Computed values

We ran optB88-vdW//r²SCAN+rVV10 on the reaction O-[C3H9Si]* + SiH2I2 → O-SiH2I* + [C3H9Si]I at a full inhibitor layer of (dimethylamino)trimethylsilane (bound by SiMe3(NMe2) + H* → SiC3H9* + C2H7N; 0.7 per nm²) on methylated amorphous SiO2 as a model for SiOCH, with 2.8 Si–CH3 nm⁻² and 1.4 OH nm⁻² (1.45 nm² supercell) (remark: not checked against measurements; one patch of a glass that a learned potential made; the slab may have a lower form) and found that its ΔE‡ relative to the separated reactants is 1.58 eV, its Ea from the adsorbed state is 2.30 eV, its ΔEr for forming the adsorbed products from the non-interacting reactants is -0.50 eV and its ΔE, separated reactants → separated products is 0.08 eV. When the reaction N-H* + HfCl4 → N-HfCl3* + HCl at a full inhibitor layer of benzenethiol (bound by PhSH + NH2* → C6H5S* + NH3; 3.4 per nm²), less one molecule per cell, on amorphous Si3N4 film surface with NH2 and NH site densities of 4.3 and 4.3 nm⁻², respectively (1.16 nm² supercell) is calculated with optB88-vdW//r²SCAN+rVV10 (remark: not checked against measurements; its edge-sharing tetrahedra may be unusually reactive; one patch of a glass that a learned potential made; the slab has a lower form), the ΔE‡ relative to the separated reactants is 0.11 eV, the Ea from the adsorbed state is 1.49 eV, the ΔETS = ETS(with inhibitor) − ETS(without inhibitor), best site on each surface is 1.33 eV, the ΔEr for forming the adsorbed products from the non-interacting reactants is -0.42 eV and the ΔE, separated reactants → separated products is 0.06 eV. We ran r²SCAN+rVV10 on the reaction HfCp(NMe2)3 → Hf(C5H5)(NMe2)2* + NMe2* (HfCp(NMe2)3 = (cyclopentadienyl)tris(dimethylamido)hafnium) at a full inhibitor layer of butylphosphonic acid (bound by BuPO3H2 → PC4H10O3* + ½ H2; 5.7 per nm²), less one molecule per cell, on bare Ru(0001) (1.57 nm² cell) (remark: not checked against measurements; a surface atom is drawn up, over an unknown barrier; from a constrained structure, not a true saddle; its electronic state is in doubt; the reference layer relaxed to a lower form) and found that its ΔE‡ relative to the separated reactants is 7.00 eV, its Ea from the adsorbed state is 7.63 eV and its ΔETS = ETS(with inhibitor) − ETS(without inhibitor), best site on each surface is 9.48 eV. We ran rev-vdW-DF2//r²SCAN+rVV10 on the reaction MoO2Cl2 → MoO2Cl* + Cl* at a full inhibitor layer of C6H6 (bound by C6H6 → C6H5* + ½ H2; 2.6 per nm²) on Mo (110), bare (1.54 nm² supercell) (remark: not checked against measurements; from a constrained structure, not a true saddle; the inhibitors move aside, over an unknown barrier; the top may be a constrained point on the way into the layer) and found that its ΔE‡ relative to the separated reactants is -0.67 eV. When the reaction [C2H3O2]* + MoO2Br2 → Br* + [C2H3O2]MoO2Br* at a full inhibitor layer of acetic acid (bound by AcOH + OH* → C2H3O2* + H2O; 5.4 per nm²) on amorphous Al2O3 surface with an OH density of 7.2 nm⁻² (1.11 nm² supercell) is calculated with rev-vdW-DF2//r²SCAN+rVV10 (remark: not checked against measurements; from a constrained structure, not a true saddle; one patch of a glass that a learned potential made; the reference layer relaxed to a lower form; the slab has a lower form), the ΔE‡ relative to the separated reactants is 0.66 eV and the Ea from the adsorbed state is 1.36 eV. When the reaction O-H* + HfCl4 → O-HfCl3* + HCl at a full inhibitor layer of acetylacetone (enol) (bound by Hacac + OH* → C5H7O2* + H2O; 3.3 per nm²) on amorphous HfO2 surface with an OH density of 6.7 nm⁻² (1.19 nm² supercell) is calculated with optB88-vdW//r²SCAN+rVV10 (remark: not checked against measurements; one patch of a glass that a learned potential made; the top may be a constrained point on the way into the layer), the ΔE‡ relative to the separated reactants is 0.20 eV and the ΔETS = ETS(with inhibitor) − ETS(without inhibitor), best site on each surface is 1.69 eV. When the reaction B-O + HF → B-F + H-O of one molecule with one B-O bond in BPSG dielectric containing three boron and two phosphorus atoms per 14 silicon atoms (represented by Si28B6P4O75) (one reaction site chosen for a low transition state: 1.37 Å bond, attacked B 3-fold coordinated by O, leaving O linked to 1 B and 1 Si at 127° from the bond) is calculated with rev-vdW-DF2 on r²SCAN+rVV10 geometries (remark: barely checked against measurements; the glass is a bond-switching model; probably about 0.2 eV too low, to judge by coupled cluster on molecules), the saddle-point energy (isolated molecule + pristine glass taken as zero) is 0.58 eV and the activation barrier ΔE‡ referenced to the molecule's most stable precursor state at the bond is 0.97 eV. We ran r²SCAN+rVV10 on the reaction Hf(NMe2)4 → C8H23HfN4* + H* (by C-H scission; Hf(NMe2)4 = tetrakis(dimethylamido)hafnium) at a full inhibitor layer of 2,2,6,6-tetramethyl-3,5-heptanedione (enol) (bound by Hthd → C11H19O2* + ½ H2; 1.3 per nm²), less one molecule per cell, on Cu (111), bare (1.48 nm² supercell) (remark: not checked against measurements) and found that its ΔE‡ relative to the separated reactants is -0.98 eV, its Ea from the adsorbed state is 0.94 eV and its ΔEr for forming the adsorbed products from the non-interacting reactants is -1.65 eV. We ran RPBE//r²SCAN+rVV10 on the reaction SiH2(g) + H* → SiH3* (insertion in a surface bond) at a surface C atom at a step's edge on H-passivated 4H-SiC(0001) surface with bilayer steps (2.62 nm² surface cell) (remark: not checked against measurements; a barrierless path may exist; a structure isn't fully relaxed) and found that its ΔETS with reactants at infinite separation as reference is 0.90 eV. We ran rev-vdW-DF2 on r²SCAN+rVV10 geometries on the reaction Si-O + H2O → Si-OH + H-O of one molecule with one Si-O bond in carbon-doped oxide (SiCOH) with two CH3 for every three Si (amorphous Si27C18O45H54 model) (one bond chosen as representative, 1.62 Å long, coordination 3 O + 1 C at the attacked Si and 2 Si at the leaving O, angle at that O 150°) (remark: barely checked against measurements; the glass is a bond-switching model; probably about 0.2 eV too low, to judge by coupled cluster on molecules) and found that its saddle-point energy (isolated molecule + pristine glass taken as zero) is 1.41 eV and its activation barrier ΔE‡ referenced to the molecule's most stable precursor state at the bond is 1.63 eV. We ran r²SCAN on r²SCAN+rVV10 geometries on the reaction Si-N + H2 → Si-H + H-N of one molecule with one Si-N bond in hydrogenated amorphous SiCN with 39 atomic percent hydrogen (simulated as Si36N22C28H54) (at one representative 1.73 Å Si–N bond, attacked Si coordinated by 2 N and 2 C, leaving N by 1 H and 2 Si at 121° and 123° to that bond) (remark: barely checked against measurements; the glass is a bond-switching model; probably about 0.2 eV too low, to judge by coupled cluster on molecules) and found that its saddle-point energy (isolated molecule + pristine glass taken as zero) is 2.32 eV and its activation barrier ΔE‡ referenced to the molecule's most stable precursor state at the bond is 2.29 eV. When the reaction Mo(MeCp)(CO)2(NO) → O* + C8H7MoNO2* (Mo(MeCp)(CO)2(NO) = dicarbonyl(methylcyclopentadienyl)(nitrosyl)molybdenum) at a full inhibitor layer of acetic acid (bound by AcOH → C2H3O2* + ½ H2; 7.4 per nm²) on W (110), bare (1.48 nm² supercell) is calculated with rev-vdW-DF2//r²SCAN+rVV10 (remark: not checked against measurements; from a constrained structure, not a true saddle; the inhibitors move aside, over an unknown barrier), the ΔE‡ relative to the separated reactants is 3.90 eV and the Ea from the adsorbed state is 4.32 eV. When the reaction O-H* + MoO2Cl2 → O-MoO2Cl* + HCl at a full inhibitor layer of trimethoxy(propyl)silane (bound by Si(nPr)(OMe)3 + H* → SiC5H13O2* + CH4O; 1.6 per nm²) on amorphous Ta2O5 surface with an OH density of 4.7 nm⁻² (1.27 nm² supercell) is calculated with ωB97M-V//r²SCAN+rVV10 (remark: not checked against measurements; one patch of a glass that a learned potential made; the slab has a lower form), the ΔE‡ relative to the separated reactants is -0.27 eV, the Ea from the adsorbed state is 0.67 eV, the ΔETS = ETS(with inhibitor) − ETS(without inhibitor), best site on each surface is 0.85 eV, the ΔEr for forming the adsorbed products from the non-interacting reactants is -0.75 eV and the ΔE, separated reactants → separated products is -0.34 eV. We ran rev-vdW-DF2//r²SCAN+rVV10 on the reaction HfCl4 → HfCl3* + Cl* at a full inhibitor layer of acetylacetone (enol) (bound by Hacac → C5H7O2* + ½ H2; 3.4 per nm²) on bare TiN(100) slab (1.78 nm² supercell) (remark: not checked against measurements; from a constrained structure, not a true saddle) and found that its ΔE‡ relative to the separated reactants is 0.64 eV, its Ea from the adsorbed state is 0.97 eV and its ΔETS = ETS(with inhibitor) − ETS(without inhibitor), best site on each surface is 2.31 eV.